| Formula | Space group | Theory | Result |
|---|---|---|---|
| K3HI2 | P4/mmm | PET-OMat-S+D3(BJ) (machine-learned potential) | lowest optical phonon at the zone centre (negative if imaginary) -82.55 cm⁻¹ |
| NaLiTa2O6 | R3 | DFT-PBEsol | lowest optical phonon at the zone centre (negative if imaginary) 123.7 cm⁻¹; mean electronic relative permittivity 5.115; long-wavelength refractive index (mean over directions) 2.262; birefringence (extraordinary less ordinary index) 0.011 |